{"formula": "rhombohedral GaSiSe", "sg": "No. 166", "xc": "r2SCAN+rVV10", "energy above the convex hull [meV per atom]": 4, "cohesive energy per atom [eV per atom]": 3.96, "volumetric mass density [g cm⁻³]": 4.22}
{"formula": "hexagonal SnTa3S6", "sg": "No. 193", "xc": "r2SCAN", "1D u_rms(Sn) at 0 K [angstrom]": 0.046, "1D u_rms(Ta) at 0 K [angstrom]": 0.029, "1D u_rms(S) at 0 K [angstrom]": 0.045}